[PET-OMAD-S+D3(BJ) (machine-learned potential)] BiScAl2O6 [I-42m], at 8 GPa: atomic volume = 9 Å³ per atom
[PBEsol+D3(BJ)] β-SbO2 [C2/c], +1.6% uniaxial strain along [001], other dimensions held: me* = 0.77 m₀